DFT results

## trigonal Se₄SnZr in P3̄m1, temperature: 300
derived from AMSET without the carriers' screening of phonons (r²SCAN's bands fitted to HSE06's, with spin-orbit coupling), and from the phonons' Boltzmann equation (r²SCAN+rVV10) results
peak n-type ZT at 900 K with the lattice thermal conductivity scaled from 300 K: 0.437

## La3GaO6 in Cmc21
derived from AMSET without the carriers' screening of phonons (r²SCAN's bands fitted to HSE06's, with spin-orbit coupling), and from the phonons' Boltzmann equation (r²SCAN) results
peak n-type ZT at 900 K with the lattice thermal conductivity scaled from 300 K: 0.073

## chalcopyrite As₂SiZn
derived from AMSET without the carriers' screening of phonons (r²SCAN's bands fitted to HSE06's, with spin-orbit coupling), and from the phonons' Boltzmann equation (r²SCAN+rVV10) results
peak n-type ZT at 900 K with the lattice thermal conductivity scaled from 300 K: 0.668

## LaGaSe2 in Pm
derived from AMSET without the carriers' screening of phonons (r²SCAN's bands fitted to HSE06's, with spin-orbit coupling), and from the phonons' Boltzmann equation (r²SCAN) results
peak n-type ZT at 900 K with the lattice thermal conductivity scaled from 300 K: 0.6911

## Ga2MoO6 in P42/mnm
derived from AMSET without the carriers' screening of phonons (r²SCAN's bands fitted to HSE06's, with spin-orbit coupling), and from the phonons' Boltzmann equation (r²SCAN) results
peak n-type ZT at 900 K with the lattice thermal conductivity scaled from 300 K: 0.113

## triclinic Bi₃O₁₂SbW₂ in P1
derived from AMSET without the carriers' screening of phonons (r²SCAN's bands fitted to HSE06's, with spin-orbit coupling), and from the phonons' Boltzmann equation (r²SCAN) results
peak n-type ZT at 900 K with the lattice thermal conductivity scaled from 300 K: 0.231

## La3CuGeSe7 in P63
derived from AMSET without the carriers' screening of phonons (r²SCAN's bands fitted to HSE06's, with spin-orbit coupling), and from the phonons' Boltzmann equation (r²SCAN+rVV10) results
peak n-type ZT at 900 K with the lattice thermal conductivity scaled from 300 K: 0.59

## orthorhombic N₂SiZn
derived from AMSET without the carriers' screening of phonons (r²SCAN's bands fitted to HSE06's, with spin-orbit coupling), and from the phonons' Boltzmann equation (r²SCAN) results
peak n-type ZT at 900 K with the lattice thermal conductivity scaled from 300 K: 0.0199

## orthorhombic Mg₃O₈V₂ in Cmce
derived from AMSET without the carriers' screening of phonons (r²SCAN's bands fitted to HSE06's, with spin-orbit coupling), and from the phonons' Boltzmann equation (r²SCAN) results
peak n-type ZT at 900 K with the lattice thermal conductivity scaled from 300 K: 0.019

## tetragonal AgInSe₄Sn in I4̄
derived from AMSET without the carriers' screening of phonons (r²SCAN's bands fitted to HSE06's, with spin-orbit coupling), and from the phonons' Boltzmann equation (r²SCAN+rVV10) results
peak n-type ZT at 900 K with the lattice thermal conductivity scaled from 300 K: 0.66

## rhombohedral KLaTe₂ in R3̄m
derived from AMSET without the carriers' screening of phonons (r²SCAN's bands fitted to HSE06's, with spin-orbit coupling), and from the phonons' Boltzmann equation (r²SCAN+rVV10) results
peak n-type ZT at 900 K with the lattice thermal conductivity scaled from 300 K: 0.665

## tetragonal Al₂O₆Sr₃ in I4/mmm
derived from AMSET without the carriers' screening of phonons (r²SCAN's bands fitted to HSE06's, with spin-orbit coupling), and from the phonons' Boltzmann equation (r²SCAN) results
peak n-type ZT at 900 K with the lattice thermal conductivity scaled from 300 K: 0.0667